Calculated properties

r²SCAN+rVV10 predicts that the Sn2ZrN4 (110) surface (Imma) has an ionization potential of 5.2 eV. r2SCAN predicts that the Hf2KN3 (101) surface (I4/mmm) has an ionization potential of 3.2 eV. r2SCAN gives the AlRbP2 (001) surface (P212121) an ionization potential of 1.7 eV. r²SCAN+rVV10 predicts that the ZnHPTeO6 (001) surface (P21) has an ionization potential of 6.6 eV.